Calculated properties

r2SCAN+rVV10 run on a 3-atom Ta cluster on Si(111), with one CH3 on each top Si atom (remark: this method missed its lab check; reactions weren't searched for, so a lower one may exist) finished: ΔE (surface-bond-breaking vs lowest-energy intact configuration) = -5.88 eV
DFT-PBEsol run on Mo_6 on θ-TaN(0001) terminated by 1 ML NH at the next N sites (remark: an idealized termination; the same calculation in r2SCAN+rVV10 missed its lab check; reactions weren't searched for, so a lower one may exist) finished: ΔE (surface-bond-breaking vs lowest-energy intact configuration) = -2.96 eV
r2SCAN+rVV10 run on 3-atom Pt nanocluster on Ru(0001) with O occupying 25% of the hcp hollows in a (2×2) superstructure (remark: the slab's magnetism may be an artefact; this method missed its lab check; reactions weren't searched for, so a lower one may exist) finished: ΔE (surface-bond-breaking vs lowest-energy intact configuration) = 0.00 eV
r2SCAN+rVV10 run on Mo_5 cluster on α-cristobalite SiO2(101) (4.9 NH2/nm²) (remark: the surface is metastable, as it has a lower form; this method missed its lab check; reactions weren't searched for, so a lower one may exist) finished: ΔE (surface-bond-breaking vs lowest-energy intact configuration) = -0.38 eV
r2SCAN+rVV10 run on 4-atom tungsten nucleus on the surface of monolayer WS2 (remark: this method missed its lab check; reactions weren't searched for, so a lower one may exist) finished: ΔE (surface-bond-breaking vs lowest-energy intact configuration) = -2.76 eV
r2SCAN+rVV10 run on 5-atom Pt nucleus on an Al(111) substrate (remark: this method missed its lab check; reactions weren't searched for, so a lower one may exist) finished: ΔE (surface-bond-breaking vs lowest-energy intact configuration) = -3.23 eV
DFT-PBEsol run on Ta_2 on clean β-Mo2N(001) (remark: the same calculation in r2SCAN+rVV10 missed its lab check; reactions weren't searched for, so a lower one may exist) finished: ΔE (surface-bond-breaking vs lowest-energy intact configuration) = -0.28 eV
r2SCAN+rVV10 run on Pt_5 on TiN(111) with the next N plane completely substituted by O (remark: an idealized termination; this method missed its lab check; reactions weren't searched for, so a lower one may exist) finished: ΔE (surface-bond-breaking vs lowest-energy intact configuration) = -1.03 eV
r2SCAN+rVV10 run on 4-atom molybdenum nucleus on the surface of monolayer WSe2 (remark: this method missed its lab check; reactions weren't searched for, so a lower one may exist) finished: ΔE (surface-bond-breaking vs lowest-energy intact configuration) = -3.56 eV
r2SCAN+rVV10 run on Rh_4/ZnO(10-10) (wurtzite, bare surface) (remark: this method missed its lab check; reactions weren't searched for, so a lower one may exist) finished: ΔE (surface-bond-breaking vs lowest-energy intact configuration) = -0.02 eV
r2SCAN+rVV10 run on a 3-atom Mo cluster on bare GaN(10-10) (remark: this method missed its lab check; reactions weren't searched for, so a lower one may exist) finished: ΔE (surface-bond-breaking vs lowest-energy intact configuration) = -0.84 eV
DFT-PBEsol run on 6-atom Ti cluster on the bare (001) surface of tetragonal, β-Mo2N-type W2N (remark: the surface is metastable, as it has a lower form; the same calculation in r2SCAN+rVV10 missed its lab check; reactions weren't searched for, so a lower one may exist) finished: ΔE (surface-bond-breaking vs lowest-energy intact configuration) = -1.29 eV
r2SCAN+rVV10 run on W_3 on α-Al2O3(0001) with 15.3 μ-OH per nm² (hydroxylated surface) (remark: this method missed its lab check; reactions weren't searched for, so a lower one may exist) finished: ΔE (surface-bond-breaking vs lowest-energy intact configuration) = -1.92 eV